Computed values

Task: estimate the DFT (r2SCAN) result for a neutral Ga vacancy (8-fold site) in Ru3PtGa4 (space group R-3m) (32-atom cell) (remark: doubtful: the average over energy may be far from the value at the Fermi level itself, and can even change the other way).
Answer: near-Fermi-level density of states (DOS, window half-width ≈ 0.4 eV) 0.571 states/eV per atom

Task: estimate the HSE12s result for trigonal Eu<sub>3</sub>Cu<sub>2</sub>Zn<sub>2</sub>P<sub>4</sub> (space group #164).
Answer: near-Fermi-level density of states (DOS, window half-width ≈ 0.4 eV) 0.058 states/eV per atom, spin polarization P close to the Fermi level 86.52 % and largest atomic spin magnetic moment 6.968 μB

Q: What does DFT (PBEsol) give for tetragonal TiTa<sub>2</sub>NbC<sub>4</sub> (space group #123)?
A: The near-Fermi-level density of states (DOS, window half-width ≈ 0.4 eV) is 0.316 states/eV per atom.

Task: estimate the DFT (r2SCAN) result for cadmium substituting for palladium (Cd<sub>Pd</sub>) in MoSi2-type Ti<sub>2</sub>Pd (1 in every 9 substituted).
Answer: near-Fermi-level density of states (DOS, window half-width ≈ 0.4 eV) 0.712 states/eV per atom

Q: What does DFT (PBEsol) give for germanium substituting for manganese (Ge<sub>Mn</sub>) in L12 MnPt<sub>3</sub> (1 in every 8 substituted)?
A: The near-Fermi-level density of states (DOS, window half-width ≈ 0.4 eV) is 0.804 states/eV per atom, the spin polarization P close to the Fermi level is 32.99 %, the total spin moment m<sub>s</sub> of the cell is 29.51 μB and the largest atomic spin magnetic moment is 3.761 μB.

Q: What does DFT (LDA) give for hafnium substituting for vanadium (Hf<sub>V</sub>) in rhombohedral Nb<sub>2</sub>V<sub>3</sub>Al (space group #166) (1 in every 12 substituted)?
A: The near-Fermi-level density of states (DOS, window half-width ≈ 0.4 eV) is 1.048 states/eV per atom.

Task: estimate the DFT (PBEsol) result for nitrogen substituting for oxygen (N<sub>O</sub>) in rhombohedral Ag<sub>2</sub>NiO<sub>2</sub> (space group #166) (doped with 25% nitrogen).
Answer: near-Fermi-level density of states (DOS, window half-width ≈ 0.4 eV) 0.339 states/eV per atom, spin polarization P close to the Fermi level 24.34 %, total spin moment m<sub>s</sub> of the cell 0.477 μB and largest atomic spin magnetic moment 0.347 μB

Q: What does r²SCAN+rVV10 give for iron substituting for palladium (Fe<sub>Pd</sub>) in B2 PdIn (1 in every 16 substituted)?
A: The near-Fermi-level density of states (DOS, window half-width ≈ 0.4 eV) is 0.327 states/eV per atom, the spin polarization P close to the Fermi level is -4.30 % and the largest atomic spin magnetic moment is 2.583 μB.

Task: estimate the DFT (PBEsol) result for a neutral W vacancy in NbW2Mo3 (space group Cmmm) (36-atom cell).
Answer: near-Fermi-level density of states (DOS, window half-width ≈ 0.4 eV) 0.587 states/eV per atom

Task: estimate the DFT (r2SCAN) result for europium substituting for barium (Eu<sub>Ba</sub>) in hexagonal ordered BaZnSi<sub>0.5</sub>Sn<sub>0.5</sub> (space group #187) (1 in every 8 substituted).
Answer: near-Fermi-level density of states (DOS, window half-width ≈ 0.4 eV) 0.553 states/eV per atom, spin polarization P close to the Fermi level 49.62 %, total spin moment m<sub>s</sub> of the cell 7.121 μB and largest atomic spin magnetic moment 6.955 μB

Task: estimate the PBEsol+U+SOC result for CaFe2Si2 (space group Fmmm).
Answer: near-Fermi-level density of states (DOS, window half-width ≈ 0.4 eV) 0.889 states/eV per atom, largest atomic spin magnetic moment 0.714 μB and maximum on-site orbital magnetic moment (absolute value) 0.020 μB

Task: estimate the r²SCAN+D3(BJ)+SOC result for zinc substituting for indium (Zn<sub>In</sub>) in tetragonal Sr<sub>2</sub>MgIn<sub>2</sub> (space group #127) (1 in every 12 substituted) (remark: doubtful).
Answer: near-Fermi-level density of states (DOS, window half-width ≈ 0.4 eV) 0.745 states/eV per atom